Calculations on the Ba₄Zr₃O₁₀ member of the Ruddlesden-Popper homologous series ((001) film at 0% biaxial strain, space group Cmce, the ideal Ruddlesden-Popper cell's axes a ≤ b, single domain at 0 K and fixed strain) with DFT-LDA (remark: not checked against measurements; its symmetry isn't settled) yield a permittivity between fields of ±1 MV/cm (normal to the film) of 28.1, a polarization induced by 1 MV/cm (normal to the film) of 2.40 μC/cm² and an energy density stored at 1 MV/cm (normal to the film) of 1.20 J/cm³.
With rev-vdW-DF2//r²SCAN+rVV10, we obtain for the etch step (*NH)SiF(CH3)2 + HF(g) + NH3(g) → *NH2 + NH3(g) + SiF2(CH3)2(g) (HF breaking the last Si-N back bond, with NH3 as the proton's relay) on α-cristobalite SiO₂(101) surface with 4.9 single silanols/nm² (1.63 nm² cell) (remark: r2SCAN+rVV10 missed its lab check on barriers; a higher saddle may lie on the way) a transition-state energy (relative to the separated reactants) of -0.92 eV and a reverse barrier (from the adsorbed products) of 0.29 eV.
With ωB97M-V/SMD//B3LYP-D4, we obtain for the fourth first-order saddle point for rupture of the Si-N bond of the SiF₃-N(CH₃)SiH₃ cluster (a model of SiCN) by HF in aqueous solution (3 further explicit waters, etchant at 1 mol/L, associative path; at this point: Si-N breaks and H transfer) a Si-N Wiberg bond order (bond to the leaving group) of 0.04, an intrinsic atomic orbital charge on the central Si of 2.05 e and an intrinsic atomic orbital charge on the leaving N of -0.85 e.
With r²SCAN on r²SCAN+rVV10 geometries, we obtain for one triplet O2 molecule in Al₂O₃ in the amorphous state (at one cell's lowest site, centred 2.23 Å from the nearest atom of the undisturbed glass, closest contact O to O 2.41 Å) (remark: not checked against measurements; a learned potential made the glass; the search can miss sites where the gas takes an electron or reacts) a solution energy (from the free gas, negative if bound) of 0.84 eV.
Calculations on substitutional Sc on the Ga site paired with substitutional Li on the Ga site in gallium(III) nitride (charge 0, spin 1, about Cs symmetry, nucleus: Ga with 4 N at 1.93 to 1.96 Å, 1.96 Å from the atom with the most spin, mean of 2 alike) with r²SCAN on HSE06 geometries (remark: the isotropic part lacks core polarization; in a test radical the isotropic part was over 25% off the all-electron value) yield an isotropic ⁶⁹Ga hyperfine coupling a of -49.8 MHz and an axial ⁶⁹Ga hyperfine coupling b (A∥ = a + 2b) of 1.09 MHz.
Calculations on Beᵢ migration in Ta₂AlC in P6₃/mmc, no. 194 with RPBE on r²SCAN geometries (remark: not checked against measurements) yield a migration barrier (within the (001) plane) of 1.06 eV, a upper bound on the migration barrier (in all three dimensions) of 4.76 eV and a solution energy at the highest saddle (against bulk Be) of 1.95 eV.
With PBEsol on rescaled r²SCAN geometries, we obtain for a freestanding 3.9-nm-thick (100)-oriented thin film of PtAl in P2₁3, no. 198 (32 atomic layers, both faces Al/Pt-terminated and cut 0.92 Å above the next Al/Pt layer, 300 K, current along the more conductive in-plane <100> axis) (remark: not checked against measurements) a ballistic conductance per width of 8.89 G₀/nm, a ballistic conductance per cross-sectional area of 0.177 ×10¹⁵ S/m², a ratio to the bulk's ballistic conductance per area of 0.847 and a ratio to the bulk's conductivity (at the same constant relaxation time) of 0.774.
With HISS, we obtain for substitutional vanadium on the Zr site in monoclinic zirconium oxide (net spin 1 μB at charge 0 and 2 μB at charge -1) (remark: such values missed their lab check) a relaxation energy (charge 0, from the geometry of charge -1) of 1.23 eV, a Huang Rhys factor (charge 0, from the geometry of charge -1) of 27, an effective phonon energy (charge 0, along the 0/-1 configuration coordinate) of 40 meV, a relaxation energy (charge -1, from the geometry of charge 0) of 1.60 eV, a Huang Rhys factor (charge -1, from the geometry of charge 0) of 40 and an effective phonon energy (charge -1, along the 0/-1 configuration coordinate) of 36 meV.